With r²SCAN ΔSCF on HSE06 geometries, we obtain for a Si atom (bonded to 1 O at 1.66 Å and 3 C at 1.88 to 1.90 Å; 0.6 Å into the 4H-SiC from the interface at the Si face (0001) of 4H-SiC) in a stack of SiO2 on the polar faces of 4H-SiC (model 3) (remark: atoms' shifts narrowly missed their lab check; one small model of the interface; the frozen core made Si's shifts 12% too large in test molecules) a Si 2p binding energy shift relative to the average inside the 4H-SiC of 0.66 eV.
Calculations on a Si atom (bonded to 1 O at 1.66 Å and 3 Si at 2.33 to 2.45 Å; 0.6 Å into the Si from the Si/SiO2 interface at the channel's upper face) in a stack of Al2O3/SiO2 on Si(001) with PBEsol ΔSCF on HSE06 geometries (remark: atoms' shifts narrowly missed their lab check; one small model of the interface; the frozen core made Si's shifts 12% too large in test molecules) yield a Si 2p core-level shift with respect to the mean binding energy in the silicon interior of 0.93 eV, a Si 2p binding energy shift without final-state screening, measured from the average line inside the silicon of 0.62 eV and a final-state contribution to the Si 2p core-level shift relative to the mean line inside the silicon of 0.31 eV.